DFT results

Compound	Space group	Theory	Formation energy from the elements [eV atom⁻¹]	measured
Li2Mg2US6	C2/m	r2SCAN meta-GGA	-1.51	-
Ca2YbSbO6	Pc	r2SCAN meta-GGA	-2.81	-
C9H11FN2O3	No. 2	r2SCAN+rVV10	-0.40	-
tantalum diantimonide (TaSb2)	No. 12	r2SCAN meta-GGA	-0.18	-
Cu2InTeS2	No. 9	r2SCAN meta-GGA	-0.43	-
ZrO2	Pnma	r2SCAN meta-GGA	-3.71	ZrO2 (phase not stated): formation enthalpy -1101.3 kJ/mol (298 K)
RbNaPuCl6	No. 163	r2SCAN+rVV10	-2.20	-
BiCrPaO6	No. 163	r2SCAN meta-GGA	-2.47	-
Cs4K2Cd2O	No. 12	r2SCAN meta-GGA	-0.35	-
WPd7Pt4	No. 2	r2SCAN meta-GGA	-0.11	-
MnPdAu2	P4/mmm	r2SCAN meta-GGA	-0.29	-
C12H14N2O4SZn	P-1	r2SCAN+rVV10	-0.34	-
MnRhPd14	No. 38	r2SCAN meta-GGA	-0.07	-
Y3AuGe3	No. 12	r2SCAN meta-GGA	-0.92	-
PbLa4Se3	I4/mmm	r2SCAN+rVV10	-1.92	-
barium cobaltate (BaCoO3)	No. 5	r2SCAN+U	-1.91	-